{"formula": "triclinic Chevrel phase EuMo₆S₈ (001) surface", "case": "outermost layer a half-occupied layer of Eu, subsurface S", "xc": "r2SCAN", "surface energy σ [J m⁻²]": 0.59}
{"formula": "Sn₄As₃ (10-14) surface", "sg": "R-3m", "case": "outermost layer Sn, subsurface As", "xc": "r2SCAN+rVV10", "WF [eV]": 4.31}
{"formula": "GaP2O6F", "sg": "C2/c", "case": "(110) surface, ending in O over PO, from the bulk band edges", "xc": "HSE06", "E_vac − E_CBM [eV]": 4.58}
{"formula": "tungsten trioxide", "sg": "P2₁/c", "case": "magnesium interstitial, defect formation energy minimized over growth conditions", "xc": "r2SCAN with HSE06 band edges", "remark": "further charges may be stable", "defect formation energy E^f for a mid-gap Fermi level [eV]": -1.59}
{"formula": "K₂VO₂F₃", "sg": "Pnma", "xc": "r2SCAN", "E_hull [meV per atom]": 0.0, "energy of cohesion [eV/atom]": 4.75, "ρ_calc [g cm⁻³]": 3.10}
{"formula": "Ag₂SnSe₂S", "sg": "Cmc2₁", "xc": "r2SCAN+rVV10", "E_hull [meV per atom]": 39, "energy of cohesion [eV/atom]": 3.31, "ρ_calc [g cm⁻³]": 5.58, "DFT+SOC formation energy [eV/atom]": -0.262}
{"formula": "diamond cubic Si", "sg": "Fd-3m", "case": "interstitial vanadium (V, which isn't a vacancy)", "xc": "HSE06", "(+/2+) thermodynamic transition level above the valence band edge [eV]": 0.43, "(+/2+) thermodynamic transition level below the conduction band edge [eV]": 0.71, "(0/+) thermodynamic transition level above the valence band edge [eV]": 0.98, "(0/+) thermodynamic transition level below the conduction band edge [eV]": 0.17}
{"formula": "C₆H₂Cl₃OTl (10-1) surface", "sg": "C2/c", "case": "outermost layer H, subsurface Cl", "xc": "r2SCAN+rVV10", "H surface-atom displacement along the outward normal, referenced to the slab center [Å]": 0.02}
{"formula": "indium antimonate", "sg": "P2₁/c", "case": "antimony self-interstitial", "xc": "r2SCAN with HSE06 band edges", "(2+/3+) thermodynamic transition level above the valence band edge [eV]": 2.53, "(2+/3+) thermodynamic transition level below the conduction band edge [eV]": 0.21, "(+/2+) thermodynamic transition level above the valence band edge [eV]": 2.64, "(+/2+) thermodynamic transition level below the conduction band edge [eV]": 0.10, "(0/+) thermodynamic transition level above the valence band edge [eV]": 2.71, "(0/+) thermodynamic transition level below the conduction band edge [eV]": 0.02}
{"formula": "Sn(PF6)F", "sg": "P1", "case": "interstitial F", "xc": "r2SCAN+rVV10 with HSE06 band edges", "luminescence band width at room temperature for capture of an electron by the defect with charge 0 [eV]": 0.86}
{"formula": "MoS₀.₇₃₃Te₁.₂₆₇", "sg": "P6₃/mmc", "case": "random solid solution", "xc": "HSE06", "calculated band gap E_g [eV]": 1.32}
{"formula": "SrNb4O6", "sg": "P4/mmm", "case": "neutral Sr vacancy, Sr-rich", "xc": "r2SCAN", "energy of formation with atoms fixed at their unrelaxed positions [eV]": 4.00, "variation of the total magnetic moment [Bohr magnetons]": 0.0}
{"formula": "C₁₆H₁₂CdCl₂N₄O₂ (100) surface", "sg": "C2/c", "case": "outermost layer Cl, subsurface Cd, from the bulk band edges", "xc": "HSE06", "E_vac − E_CBM [eV]": 4.07}
{"formula": "Sr₃Te₂S", "sg": "I4/mmm", "case": "vacant tellurium site", "xc": "r2SCAN+rVV10 with HSE06 band edges", "remark": "further charges may be stable", "(+/2+) thermodynamic transition level above the valence band edge [eV]": 0.92, "(+/2+) thermodynamic transition level below the conduction band edge [eV]": 1.58, "(0/+) thermodynamic transition level above the valence band edge [eV]": 2.05, "(0/+) thermodynamic transition level below the conduction band edge [eV]": 0.45}
{"formula": "MgTi₂O₂(PO₄)₂", "sg": "P2₁/c", "case": "erbium substitutional on magnesium", "xc": "r2SCAN with HSE06 band edges", "remark": "further charges may be stable", "number of unpaired spins in the +1 charge state (4f electrons not counted)": 0.00, "number of unpaired spins in the 0 charge state (4f electrons not counted)": 1}
{"formula": "SrMg₃TiN₄", "sg": "I4₁/a", "case": "vacant titanium site", "xc": "HSE06", "(3-/2-) thermodynamic transition level above the valence band edge [eV]": 2.01, "(3-/2-) thermodynamic transition level below the conduction band edge [eV]": 1.58, "(4-/3-) thermodynamic transition level above the valence band edge [eV]": 2.30, "(4-/3-) thermodynamic transition level below the conduction band edge [eV]": 1.30}
{"formula": "europium perchlorate (11-20) surface", "sg": "P6₃/m", "case": "outermost layer O, subsurface 2 O, a half-occupied layer of Cl₂O₂, 2 O, Cl, 2 O and Cl, from the bulk band edges", "xc": "r2SCAN", "E_vac − E_CBM [eV]": 8.75}
{"formula": "AgCuZnSnSe₄", "sg": "I-4", "case": "fluorine substitutional on selenium, defect formation energy minimized over growth conditions", "xc": "r2SCAN+rVV10 with HSE06 band edges", "defect formation energy E^f for a mid-gap Fermi level [eV]": 1.36}
{"formula": "strontium thioaluminate (010) surface", "sg": "Cccm", "case": "outermost layer a half-occupied layer of Sr, subsurface S", "xc": "r2SCAN", "Sr surface-atom displacement along the outward normal, referenced to the slab center [Å]": -0.57}
{"formula": "calcium gallate", "sg": "Pna2₁", "case": "vacant gallium site, crystallographic site 4a located at 0.15, 0.24, 0.35", "xc": "r2SCAN with HSE06 band edges", "remark": "further charges may be stable", "E_ZPL (hole capture, initial charge -3) [eV]": 2.47, "lattice relaxation energy for hole capture by the -3 charge state [eV]": 0.76, "average phonon energy for hole capture in charge state -3 [meV]": 43, "lower bound on the Huang–Rhys factor S for hole capture in charge state -3": 17.7, "classical NMP hole-capture barrier (initial charge state -3) [eV]": 0.96, "PL peak position for radiative hole capture by the -3 charge state [eV]": 1.71}
{"formula": "AgPtCl₆", "sg": "C2/c", "xc": "r2SCAN+rVV10", "geometric thickness of one layer (without vdW radii) [Å]": 2.96, "layer-to-layer distance in the crystal [Å]": 5.56, "nearest atom-pair distance across the interlayer gap [Å]": 3.37}
{"formula": "thortveitite (Sc2Si2O7)", "sg": "C2/m", "case": "Si vacancy", "xc": "r2SCAN with HSE06 band edges", "remark": "further charges may be stable", "E_ZPL (hole capture, initial charge -3) [eV]": 3.27, "lattice relaxation energy for hole capture by the -3 charge state [eV]": 2.28, "average phonon energy for hole capture in charge state -3 [meV]": 22, "lower bound on the Huang–Rhys factor S for hole capture in charge state -3": 104.6, "classical NMP hole-capture barrier (initial charge state -3) [eV]": 0.11, "PL peak position for radiative hole capture by the -3 charge state [eV]": 0.99}
{"formula": "gallium arsenide", "case": "complex of an oxygen substitutional on arsenic and a silicon substitutional on gallium", "xc": "HSE06", "magnetic moment (q = +2) [Bohr magnetons]": 0, "magnetic moment (q = 0) [Bohr magnetons]": 0}
{"formula": "C6H8Li2O4", "sg": "P-1", "xc": "HSE06", "calculated monolayer band gap [eV]": 6.33}
{"formula": "NbFeGe (120) surface", "sg": "Amm2", "case": "outermost layer a half-occupied layer of Fe, subsurface Nb", "xc": "r2SCAN", "local magnetic moment of the topmost Fe atoms [Bohr magnetons]": 2.76}
{"formula": "Li₃DySb₂", "sg": "P-3m1", "case": "antimony self-interstitial, defect formation energy minimized over growth conditions", "xc": "r2SCAN with HSE06 band edges", "remark": "further charges may be stable", "formation energy in the 0 charge state with the Fermi level at the valence band maximum [eV]": 3.47, "formation energy in the -1 charge state with the Fermi level at the valence band maximum [eV]": 3.48}
{"formula": "silicon carbide", "case": "cobalt hopping between interstitial positions, 3C, charge state +1, unpaired electrons: 2", "xc": "r2SCAN", "remark": "this method missed its lab check", "migration energy for three-dimensional diffusion [eV]": 2.24}
{"formula": "PbFCl-type lanthanum fluorosulfide (111) surface", "case": "outermost layer La, subsurface S, from the bulk band edges", "xc": "r2SCAN", "E_vac − E_CBM [eV]": 2.75}
{"formula": "Cu₂CdSnSe₂S₂", "sg": "C2", "case": "vacant tin site", "xc": "r2SCAN with HSE06 band edges", "remark": "further charges may be stable", "number of unpaired electrons per defect of charge +2": 0.00, "number of unpaired electrons per defect of charge +1": 1, "number of unpaired electrons per defect of charge 0": 0.00, "number of unpaired electrons per defect of charge -2": 0.00}
{"formula": "scandium oxysulfide", "sg": "P6₃/mmc", "case": "nitrogen substitutional on sulfur", "xc": "r2SCAN with HSE06 band edges", "number of unpaired electrons per defect of charge 0": 1, "number of unpaired electrons per defect of charge -1": 0.00}
{"formula": "silicon pyrophosphate (0001) surface", "sg": "P6₃/m", "case": "outermost layer a half-occupied layer of Si, subsurface 3 O, from the bulk band edges", "xc": "HSE06", "E_vac − E_CBM [eV]": 2.85}
{"formula": "tricalcium phosphate", "sg": "R-3m", "case": "nitrogen substitutional on oxygen, Wyckoff site 18h, x = 0.16, y = 0.84, z = 0.57, growth conditions giving the lowest defect formation energy", "xc": "r2SCAN with HSE06 band edges", "remark": "further charges may be stable", "defect formation energy E^f for a mid-gap Fermi level [eV]": 1.12}